Computed values

EAM (force field) gives Zr$_3$Fe$_2$Au in No. 123 a lowest optical phonon frequency at Γ (imaginary shown as negative) of 65.10 cm-1.
PET-OMat-S (machine-learned potential) gives BaAu$_4$Sn in No. 216 a lowest optical phonon frequency at Γ (imaginary shown as negative) of 29.08 cm-1.
GGA-PBEsol predicts that AgGaSnSe4 in Imma has a lowest optical phonon frequency at Γ (imaginary shown as negative) of 44.18 cm-1.
PET-MAD-S 1.6+D3(BJ) (machine-learned potential) predicts that ZrSO in No. 62 has a lowest optical phonon frequency at Γ (imaginary shown as negative) of 71.53 cm-1.
r²SCAN predicts that α-ThSi2-type LaSi$_2$ has a lowest optical phonon frequency at Γ (imaginary shown as negative) of 106.3 cm-1.
EAM (force field) gives Cu$_2$Ag in No. 12 a lowest optical phonon frequency at Γ (imaginary shown as negative) of 52.33 cm-1.
MACE-MPA-0 (machine-learned potential) gives MnFeCo$_3$Pd$_3$ in No. 99 a lowest optical phonon frequency at Γ (imaginary shown as negative) of 102.1 cm-1.
PET-OMAD-S (machine-learned potential) gives Zr$_5$WZn$_2$ in No. 139 a lowest optical phonon frequency at Γ (imaginary shown as negative) of 77.43 cm-1.